## tetragonal Nb5Ni4As4 (I4/m)
r2SCAN meta-GGA results
NN Ni–As separation: 2.29 Å
NN Nb–As separation: 2.65 Å

## Zr3Ni7As4 (C2/m)
r2SCAN meta-GGA results
NN Ni–As separation: 2.34 Å
NN Zr–Ni separation: 2.68 Å
NN Zr–As separation: 2.75 Å

## Li2(SH)(SeH) (Pm)
r2SCAN meta-GGA results
NN H–S separation: 1.34 Å
NN H–Se separation: 1.47 Å
NN Li–S separation: 2.50 Å

## CaZn2(AsO4)2 (P-1)
r2SCAN meta-GGA results
NN As–O separation: 1.66 Å
NN Zn–O separation: 1.92 Å
NN Ca–O separation: 2.32 Å

## tetragonal PtAg4Au (P4/mmm)
r2SCAN meta-GGA results
nearest-neighbour spacing d(Ag–Ag): 2.85 Å
nearest-neighbour spacing d(Au–Au): 2.85 Å
NN Pt–Ag separation: 2.85 Å

## orthorhombic C10H12Br6N4O (Fdd2)
r2SCAN+rVV10 results
NN H–O separation: 0.99 Å
NN H–N separation: 1.03 Å
NN C–H separation: 1.08 Å
NN C–N separation: 1.32 Å
nearest-neighbour spacing d(C–C): 1.39 Å
NN C–Br separation: 1.90 Å

## cubic Zr4Rh7Sn6 (Im-3m)
r2SCAN meta-GGA results
NN Rh–Sn separation: 2.67 Å
NN Zr–Rh separation: 3.02 Å

## Ni5SnSe2 (I4/mmm)
r2SCAN+rVV10 results
NN Ni–Se separation: 2.32 Å
NN Ni–Sn separation: 2.59 Å